Computed values

Q: What does ωB97M-V//ωB97X-D3(BJ) give for the gas-phase dissociation AlOCl2⁺ (rearranged) → AlOCl + Cl⁺ (remark: not checked against measurements)?
A: The energy change on dissociation at 0 K is 6.08 eV.

Q: What does r²SCAN+rVV10 give for the reaction Ru(EtCp)* + H2 → RuH(EtCp)* + H* (with that H on an atom that held the fragment) on amorphous WO3 with 4.1 OH per nm² (a model of tungsten's native oxide), carrying the product of O-H* + Ru(EtCp)2 → O-Ru(EtCp)* + EtCpH (slab cell with a surface area of 1.46 nm²) (remark: not checked against measurements; may be too low, as electrons probably enter the slab's coarsely sampled conduction band; one patch of a glass that a learned potential made)?
A: The surface reaction barrier starting from the adsorbed state is 1.29 eV, the apparent activation energy relative to the separated reactants is 0.86 eV and the energy of the adsorbed products relative to the separated reactants is 0.19 eV.

Task: estimate the transition-state theory on r²SCAN+rVV10 result for bis(ethylcyclopentadienyl)ruthenium adsorbed on a full inhibitor layer of methanethiol (bound by MeSH → CH3S* + ½ H2; 6.3 per nm²), less one molecule per cell, on Ru(0001) (clean surface) (slab cell with a surface area of 1.57 nm²) (remark: not checked against measurements; with estimated vibrations).
Answer: activation energy of non-dissociative desorption at 250 °C (Arrhenius) 0.71 eV, log10 of the pre-exponential for desorption of the adsorbed molecule without reaction, in s⁻¹, at 250 °C 18.2, common logarithm of k_des in s⁻¹ for the molecularly adsorbed species leaving intact at 150 °C 9.7, common logarithm of k_des in s⁻¹ for the molecularly adsorbed species leaving intact at 250 °C 11.4 and common logarithm of k_des in s⁻¹ for the molecularly adsorbed species leaving intact at 350 °C 12.5

Task: estimate the rev-vdW-DF2 result for the reaction Ir(EtCp)* → Ir(cyclo[C(CHCH3)CHCHCHCH])* + H* on Ir(111) (remark: this method puts whole depositions too far uphill).
Answer: Δ_rE for separately adsorbed species 0.16 eV

Task: estimate the DFT (r2SCAN) result for positive (interstitial-type) Frank partial with an Al interstitial in Si (silicon) (space group Fd-3m) (Burgers vector 1/3⟨111⟩, line along ⟨110⟩, fault plane (111), core structure: 5/7 ring, with every atom fourfold, one defect per 15.4 Å of line).
Answer: shortest interatomic distance from Al in the bulk crystal (charge state +1) 2.48 Å and net charge on the aluminum atom from Löwdin population analysis, for the bulk defect with total charge +1 0.24 e

Q: What does CCSD(T)//ωB97X-D3(BJ) give for the gas-phase dissociative ionization e⁻ + AlHMeCl → AlHCl⁺ + CH3 + 2 e⁻ (remark: not checked against measurements)?
A: The 0 K thermochemical limit for the reaction is 10.95 eV.

Task: estimate the PBEsol on rescaled r²SCAN geometries result for a freestanding 0.79-nm-diameter nanowire oriented along the [2-1-10] direction of VSi2 (vanadium disilicide) (space group P6222) (wire stoichiometry V6Si12, 18 atoms in the 1D unit cell) (remark: partly reconstructed from the ideal cut; functionals differ widely on its moments).
Answer: density of states at the Fermi level 0.420 states/(eV atom)

Q: What does DFT (r2SCAN) give for interstitial Cu in B-Nb2O5 (space group C2/c) (remark: the spin is unsure; a lower state may be missing)?
A: The number of unpaired spins in charge state +5 is 0.0, the number of unpaired spins in charge state +4 is 1, the number of unpaired spins in charge state +3 is 2, the number of unpaired spins in charge state +2 is 1, the number of unpaired spins in charge state +1 is 0.0 and the Cu local moment for q = +4 (PAW sphere) is 0.40 Bohr magnetons.

Q: What does r²SCAN+rVV10 give for a single layer of Ga2Se3 adopting an α-In2Se3-type lattice (at -2% biaxial strain, uniform polarization reversal at fixed lattice, starting with the fourfold metal below and sixfold above, s is the path length over all atoms) (remark: not checked against measurements)?
A: The energy relative to the start at s = 0.32 Å is 6.2 meV per 5-atom cell, the energy relative to the start at s = 0.63 Å is 21.7 meV per 5-atom cell, the energy relative to the start at s = 0.95 Å is 42.5 meV per 5-atom cell, the energy relative to the start at s = 1.23 Å is 58.3 meV per 5-atom cell, the energy relative to the start at s = 1.51 Å is 67.9 meV per 5-atom cell and the energy relative to the start at s = 1.9 Å is 70.5 meV per 5-atom cell.

Q: What does r²SCAN molecular dynamics give for a recoiling O atom in Al2O3 (corundum structure, bonded to 4 Al, 190-atom cell at 0 K, kicked along [1 -0.64 -0.36 -0.5], 54° from pointing at a bonded neighbour, on a line that passes 0.7 Å from the O atom 2.6 Å ahead, one trajectory after a recoil of 32.6 eV)?
A: The distance between the recoiling atom and its original site 2.84 fs into the recoil is 0.56 Å, the distance between the recoiling atom and its original site 3.98 fs into the recoil is 0.77 Å, the distance between the recoiling atom and its original site 5.75 fs into the recoil is 1.09 Å, the distance between the recoiling atom and its original site 8.28 fs into the recoil is 1.49 Å, the distance between the recoiling atom and its original site 12.66 fs into the recoil is 2.09 Å and the distance between the recoiling atom and its original site 18.85 fs into the recoil is 2.79 Å.

Q: What does RPBE//rev-vdW-DF2 give for Mo(N(CH3)2)4 adsorbed on Si-terminated tetragonal MoSi2(112) precovered with 3.6 N(CH3)2 per nm² (lateral cell area: 1.65 nm²) (remark: the same calculation in rev-vdW-DF2 missed its lab check on clean surfaces)?
A: The adsorbate binding energy (negative = attractive) is 0.31 eV.

Q: What does DFT (r2SCAN) give for interstitial O (O_i) diffusion in zinc blende gallium(III) phosphide (space group F-43m) (path: the lowest for long-range travel, charge 0) (remark: not checked against measurements)?
A: The E_m(ΔV/V_0 = -1.5%, hydrostatic strain) is 2.302 eV, the E_m(ΔV/V_0 = +1.5%, hydrostatic strain) is 2.314 eV, the lowest migration barrier over all orientations under -2% biaxial strain in the (001) plane is 2.232 eV, the lowest migration barrier over all orientations under +2% biaxial strain in the (001) plane is 2.295 eV, the migration energy at -1% strain under uniaxial stress along [110], most favorable orientation is 2.311 eV and the migration energy at +1% strain under uniaxial stress along [110], most favorable orientation is 2.352 eV.

Task: estimate the PBEsol ΔSCF on r²SCAN+rVV10 geometries result for a C atom (in C2H6In; bonded to 3 H and In; one of 2 alike) of reacted InMe3 (split into C2H6In (on O) and CH3 (on Si)) on amorphous SiO2 bearing 4.1 silicon-bound CH3 groups per square nanometer (surface coverage 0.69 nm⁻²) (remark: not checked against measurements; one small patch, and a learned potential made the glass; other products may be lower).
Answer: C 1s binding energy shift with respect to C bound to 3 H and one In in gaseous trimethylindium -0.20 eV

Q: What does LAK on r²SCAN geometries give for an H on metal at interstitial H (charge -1) in amorphous In-Ga-Zn-O (In:Ga:Zn = 2:1:2) (remark: such values missed their lab check, which had only other elements; a learned potential made the glass; some sites aren't minima in HSE06; some sites include a lasting rearrangement of the glass; most sites probably have a lower form)?
A: The ²H quadrupole coupling e²qQ/h (C_Q), average magnitude over 16 sites is 0.058 MHz, the lowest absolute value of C_Q(²H) across 16 sites is 0.037 MHz, the max abs(C_Q) for ²H over 16 sites is 0.080 MHz, the 1σ scatter of absolute ²H C_Q values over 16 sites is 0.015 MHz, the size of the quadrupole coupling C_Q of ²H (mean over the 3 sites where it's bonded to 2 In) is 0.050 MHz and the size of the quadrupole coupling C_Q of ²H (mean over the 5 sites where it's bonded to 1 In and 1 Zn) is 0.055 MHz.

Q: What does ωB97X-D3(BJ) give for the first-order saddle point on the gas-phase ligand-exchange pathway from SiF4 + Al(C2H5)3 to SiF3CH2CH3 + Al(C2H5)2F (along the singlet reaction coordinate)?
A: The forming Al–F bond length is 1.96 Å and the Al–F Mayer bond order (forming bond) is 0.35.

Q: What does DD-r²SCAN give for Cr_In in bixbyite indium(III) oxide (In sublattice position coordinated by 6 O atoms, mean separation 2.18 Å, total spin magnetization 2 μB (charge state +1), 3 μB (charge state 0), metastable state of the +1 defect) (remark: such barriers missed their lab check, and real ones can be far lower)?
A: The classical electron capture barrier at charge +1 from the configuration coordinate diagram is 0.47 eV and the Marcus-theory energy barrier to electron capture, initial charge +1 is 0.51 eV.

Task: estimate the DFT (r2SCAN) result for an O atom (bonded to 3 Ga; 3.26 Å from the defect) at an O vacancy holding one H (charge +1; as H on metal; the missing O was bonded to 3 Ga; nearest metals Ga at 1.8 Å, Ga at 1.8 Å, Ga at 2.2 Å, Ga at 3.5 Å and Ga at 3.9 Å) in amorphous In-Ga-O with In:Ga = 1:5 (remark: not checked against measurements; a learned potential made the glass; without the cell's charged background, about 0.2 eV higher per unit of positive charge; with the core hole its sign may differ).
Answer: O 1s BE shift (initial state only) vs. mean O BE of the defect-free film -0.24 eV and initial-state contribution to the O 1s binding energy shift, referenced to the same atom with no defect present 0.12 eV

Task: estimate the B2GP-PLYP-D3(BJ)//ωB97X-D3(BJ) result for the gas-phase dissociative electron attachment e⁻ + BFCl2 → BFCl + Cl⁻ (remark: not checked against measurements).
Answer: 0 K thermochemical limit for the reaction 1.57 eV

Task: estimate the a collision-limit estimate on r²SCAN-D4//PBE0-D3(BJ) result for the gas-phase reaction Zn(CH2Ph)Cl → ZnCl + CH2Ph (remark: not checked against measurements).
Answer: maximum possible log10 k∞ at 200 °C, k∞ in s⁻¹ -7.5, maximum possible log10 k∞ at 300 °C, k∞ in s⁻¹ -2.9 and maximum possible log10 k∞ at 400 °C, k∞ in s⁻¹ 0.3

Task: estimate the PBE0-D3(BJ)//ωB97X-D3(BJ) result for the gas-phase dissociative electron attachment e⁻ + ZnMe(StBu) → ZnMe⁻ + StBu (remark: not checked against measurements).
Answer: 0 K thermochemical limit for the reaction 2.65 eV

Task: estimate the LAK on r²SCAN geometries result for an O atom (neighbours Ga at 1.88 Å (which has 3 O), Ga at 2.01 Å (4 O), Zn at 2.07 Å (5 O), In at 2.30 Å (5 O); 2.92 Å from the defect) at an O vacancy (charge +1; the missing O was bonded to 2 Ga and 1 Zn; nearest metals Ga at 1.7 Å, Ga at 1.8 Å, Zn at 2.0 Å, Ga at 2.7 Å and Zn at 3.4 Å) in amorphous In-Ga-Zn-O (In:Ga:Zn = 1:3:2) (remark: not checked against measurements; a learned potential made the glass; this form is never the stable one in HSE06).
Answer: ¹⁷O Fermi contact term -50.4 MHz, principal value of A(¹⁷O) with the smallest magnitude -38.9 MHz, ¹⁷O hyperfine coupling A_yy (intermediate-magnitude principal value) -39.2 MHz and largest-magnitude ¹⁷O A-tensor principal component -73.1 MHz

Q: What does PBE0-D3(BJ) give for the gas-phase reaction WF5(OEt) → WF5 + OEt?
A: The r(W-O), leaving ligand, reactant geometry is 1.807 Å, the cumulative Wiberg-Mayer bond order of the leaving ligand to the remaining fragment is 1.14, the relaxed force constant of the breaking bond is 518 N/m, the QTAIM charge of the leaving ligand in the reactant is -0.37 e and the unrelaxed electronic dissociation energy is 501 kJ/mol.

Q: What does DFT (PBEsol) give for randomly distributed H interstitials in Al (aluminum) (space group Fm-3m) (5.8 for every 100 atomic sites of the perfect crystal)?
A: The rms displacement u_rms of atoms from their lattice sites is 0.07 Å, the largest principal strain against the perfect crystal at equal volume (in any cell, uncertain by up to 2 points) is 0.5 % and the average number of Al neighbors per interstitial atom is 4.

Task: estimate the r²SCAN with HSE06 band edges result for As_i in ordered Sc0.125Al0.875N (space group Cm) (ordered alloy) (remark: a lower state may be missing; an unsure finite-size correction; such peaks were too low in GaN).
Answer: PL peak position for radiative electron capture by the +3 charge state 1.35 eV

Q: What does r²SCAN+rVV10 on rescaled rev-vdW-DF2 geometries give for outward hopping of O atoms at the Al-terminated (001) facet of θ-CuAl2 (7 O* per cell, areal density 9.6 nm⁻², weakest-binding O emerging from its minimum-energy site ≤ 2.15 Å deep to its minimum-energy surface site, other O* staying adsorbed) (remark: not checked against measurements; the layer reconstructs the surface, and other reconstructions may be lower; a host atom moved far off its site; a whole plane shifted sideways, so it may depend on the slab's size)?
A: The E_a (overall, without ZPE) is 0.89 eV.

Q: What does hybrid DFT (HSE06) give for H_i in zinc blende boron nitride (charge 0, spin 1/2, about C3v symmetry, nucleus: B with 4 N at 1.56 to 1.58 Å, 2.59 Å from the atom with the most spin, mean of 6 alike)?
A: The C_Q(¹¹B) is -0.12 MHz, the ∫(ρ↑ − ρ↓) dV over the atom's Voronoi cell is 0.008 electrons, the s-orbital spin population in the atom's PAW sphere is 0.001 electrons and the p-projected spin magnetization within the atom's PAW sphere is 0.004 electrons.

Q: What does r²SCAN-D4//ωB97X-D3(BJ) give for F atom loss from gaseous WHF5 to form WHF4 (remark: not checked against measurements)?
A: The bond dissociation energy D_0 is 4.69 eV.

Q: What does DFT (PBEsol) give for wurtzite GaN with Zn on 16.7% of the cation sites and Zr on 16.7% of the cation sites ((0001) film at 0% biaxial strain, one quasi-random Ga32Zn8Zr8N48 cell, single domain) (remark: not checked against measurements)?
A: The elastic modulus C11 is 278 GPa, the elastic modulus C12 is 130 GPa, the elastic modulus C13 is 111 GPa, the elastic modulus C33 is 251 GPa and the elastic modulus C44 is 71 GPa.

Q: What does transition-state theory on r²SCAN+rVV10 give for the reaction SiH4(g) → SiH3* + H* (dissociative adsorption; SiH3 goes to the Si atom and H to the Ge atom) at the two atoms of one dimer (bare Si and bare Ge) on clean Si0.5Ge0.5(001)-(2×1), coherently strained to the Si lattice constant (−2.0%) (lateral cell area of 2.36 nm²) (remark: this method missed its lab check on barriers; one random arrangement of the alloy)?
A: The log10(k/s⁻¹) from the adsorbed state at 800 °C is 9.9.

Task: estimate the DFT (r2SCAN) result for an O atom (bonded to 2 In and 2 Zn; 2.83 Å from the defect) at an O vacancy holding two H (charge +2; as one H on metal and a hydroxyl; the missing O was bonded to 3 In and 1 Zn; nearest metals In at 2.1 Å, In at 2.1 Å, In at 2.6 Å, Zn at 2.7 Å and In at 3.6 Å) in amorphous In-Ga-Zn-O (In:Ga:Zn = 5:1:3) (remark: such values missed their lab check; a learned potential made the glass; includes a lasting rearrangement of the glass).
Answer: ¹⁷O quadrupole coupling constant (C_Q) 2.47 MHz and η_Q 0.49

Q: What does DFT (r2SCAN) give for H_i in amorphous InGaZnO4 with a low mass density of 5.53 g/cm³ (168-atom cell, configuration 4) (remark: a learned potential made the glass; the activation energy is too high, to judge by measurements; corrected for the glass's own relaxation)?
A: The migration energy for long-range transport measured from the global-minimum site, charge state +1 is 1.39 eV.

Q: What does HSE06 on r²SCAN geometries give for the extrinsic SF on (111) in InP (indium(III) phosphide) (space group F-43m) (remark: not checked against measurements)?
A: The planar fault energy is 16.2 mJ/m².